Computed values

1. SiHCl2 on PF3-covered, Si-terminated Mo3Si(110) (PF3 coverage 3.7 nm⁻²), cell cross-section 1.35 nm^2: RPBE//rev-vdW-DF2 (remark: the same calculation in rev-vdW-DF2 missed its lab check on clean surfaces) formation energy (against HCl(g), SiH4(g) and H2(g)) -1.05 eV, change in adsorption energy from the clean surface (positive if weaker) 0.97 eV
2. adsorbed H atom on I-precovered Mo(321), I precoverage 6.3 × 10¹⁴ cm⁻², cell cross-section 1.11 nm^2: RPBE//rev-vdW-DF2 (remark: the same calculation in rev-vdW-DF2 missed its lab check on clean surfaces) formation energy (against H2(g)) -0.46 eV, change in adsorption energy from the clean surface (positive if weaker) 0.23 eV
3. S vacancy near the a-HfO2/monolayer-MoS2 interface, 1.5 Å into the monolayer MoS2 from interface 1, at a site bonded to 3 Mo, Fermi level at the VBM of monolayer MoS2, against orthorhombic S8: HSE06+D3(BJ) (remark: one site in one model; a nearby site is lower; a lower state of another sort isn't counted; a broken-symmetry spin state; not checked against measurements) formation energy (charge -1) 5.02 eV
4. Ni(CH2CHCH2)Cp adsorbed on Al/Ni-terminated NiAl(110) precovered with 3.0 (Cp) per nm², cell cross-section 1.64 nm^2: rev-vdW-DF2 (remark: this method missed its lab check on clean surfaces) formation energy (against Ni(CH2CHCH2)Cp(g)) -0.54 eV
5. Ir(100) with adsorbed BF2: optB88-vdW//rev-vdW-DF2 (remark: the same calculation in rev-vdW-DF2 missed its lab check) formation energy (against HF(g), BH3(g) and H2(g)) -3.93 eV
6. interstitial C near the interface of nitrided SiO2 on 4H-SiC(11-20), 0.9 Å into the amorphous SiO2 from interface 2, bonded to 1 N at charge +2, bonded to 1 H + 1 O + 2 Si at charge -2, Fermi level at the VBM of 4H-SiC, against graphite: HISS (remark: one site in one model; not checked against measurements) formation energy (charge +2) 3.93 eV, formation energy (charge +1) 4.32 eV, formation energy (charge 0) 4.62 eV
7. N_O centre near the interface of Al2O3-capped GaN(0001), 1.1 Å into the amorphous Al2O3 from interface 1, the Ga face, (0001), of GaN against Al2O3, at a site bonded to 2 Al + 1 Ga, Fermi level at the VBM of GaN, against N2 molecules and O2 molecules: r2SCAN meta-GGA (remark: one site in one model; includes a wider rearrangement of the stack; its depth differs with its charge; not checked against measurements) formation energy (charge +2) 5.57 eV, formation energy (charge +1) 5.87 eV
8. SiH3 on Si/Rh(211) at an Si precoverage of 3.7 atoms/nm², cell cross-section 1.07 nm^2: RPBE//rev-vdW-DF2 (remark: the same calculation in rev-vdW-DF2 missed its lab check on clean surfaces; an adsorbed state may be short-lived) formation energy (against SiH4(g) and H2(g)) -1.76 eV
9. interstitial Zn near the interface of amorphous HfO2 on amorphous InGaZn4O7, 0.5 Å into the amorphous HfO2 from interface 2, bonded to 5 O at charge +2, Fermi level at the VBM of amorphous InGaZn4O7, against hcp Zn: HISS (remark: one site in one model; a hybrid's energy for a metal is a doubtful reference; not checked against measurements) formation energy (charge +2) -7.11 eV
10. Ni(CH2CHCH2)Cp adsorbed on Ni-terminated δ-Ni2Si(100) (axes b < a < c) precovered with 4.8 I per nm², cell cross-section 1.05 nm^2: rev-vdW-DF2 (remark: this method missed its lab check on clean surfaces) formation energy (against Ni(CH2CHCH2)Cp(g)) -0.84 eV
11. interstitial O near the Al2SiO5/GaN(0001) interface, 3.1 Å into the amorphous Al2SiO5 from interface 2, the N face, (000-1), of GaN against Al2SiO5, bonded to 1 Al + 1 O at charge +1, bonded to 1 Al + 1 Si at charge -2, Fermi level at the VBM of GaN, against O2 molecules: HSE06 hybrid DFT (remark: one site in one model; the defect moves or rebonds away from this site; not checked against measurements) formation energy (charge -1) 2.95 eV
12. CN adsorbed on Ru/Si-terminated CsCl-type RuSi(110) precovered with 14.4 Si per nm², cell cross-section 0.97 nm^2: RPBE//rev-vdW-DF2 (remark: the same calculation in rev-vdW-DF2 missed its lab check on clean surfaces; the surface itself rearranges; an adsorbed state may be short-lived) formation energy (against CH4(g), NH3(g) and H2(g)) 2.80 eV, change in adsorption energy from the clean surface (positive if weaker) -0.30 eV